According to HSE, Ga replacing Si near the interface of Si3N4 on the polar Al0.25Ga0.75N surfaces (2.8 Å into the amorphous Si3N4 from interface 2, the N face, (000-1), of Al0.25Ga0.75N against Si3N4, at a site bonded to 4 N) (remark: one site in one model; shallow levels aren't counted) has a stable charge state at the VBM of Al0.25Ga0.75N of 1 e and a thermodynamically stable charge state at EF = E_CBM in Al0.25Ga0.75N of -1 e.